First-principles data

crystal	space group	theory	remark	volume [Å³ per atom]
RbNaSe	P4/nmm	r2SCAN	-	31.0
BaPtPdAl₂	Cmme	MACE-MPA-0 (machine-learned potential)	-	21.6
CoTeO₃ (cobalt tellurite)	Pnma	r2SCAN+rVV10	not the ground state	11.8
Ti₄PdAu	P4/mmm	HSE06	-	16.4
NiCd3	Pm-3m	MACE-MPA-0 (machine-learned potential)	-	18.4
MgBe2Te3	Cc	r2SCAN	-	26.0
Cs2SrSn2S4	C2/m	PET-OMAD-S (machine-learned potential)	-	31.0
Zr₂CrN₃	Immm	PET-OMat-S (machine-learned potential)	-	11.2
Ta5Mo4Pt	P4/mmm	r2SCAN	-	16.7
Ni₅Al₃	Cmmm	r2SCAN	-	11.3
ordered Ba₁.₅Sr₀.₅SnTe₃	P1	PET-MAD-S 1.6 (machine-learned potential)	doubtful: the cells may differ in a second way, such as a distortion that only some of them made, so their differences needn't come from the stated change	39.8
LaBiO₃	Pnma	PBEsol	-	16.8
SbSeCl	P21/m	rVV10	-	28.9
CaMg₄Ge₃	P4/mmm	r2SCAN	-	21.8
Al₃BAs₄	Cm	PET-MAD-S 1.6 (machine-learned potential)	-	20.4
ScCuSe₂	P3m1	r2SCAN	-	20.9
RuPb2	P42/mnm	PET-MAD-S 1.6 (machine-learned potential)	-	26.3
ordered Zr₀.₅Ti₀.₅As	P6₃mc	r2SCAN	-	18.9
Co₃NiB₄	Cm	SevenNet-l3i5 (machine-learned potential)	-	7.8
Sc₃CoIn₃Ge₂	P-62m	PBEsol	-	18.7
Ti₄GaSn	P-6m2	PBEsol	-	16.7
Ca4GeTe2S3	C2	r2SCAN	-	26.8
In₂AlAs₃	Imm2	PET-OMat-S (machine-learned potential)	-	27.4
ScGe₂ (scandium digermanide)	P2₁/m	PBEsol	-	17.8